First-principles data

With hybrid DFT (HSE06), we obtain for LaAuO2 (space group No. 58) (+0.5% biaxial strain in the (010) plane) a calculated minimum direct band gap of 3.417 eV, a strain energy of 0.298 meV atom⁻¹ and an average in-plane stress (σxx + σyy)/2 (tensile > 0) of 0.765 GPa.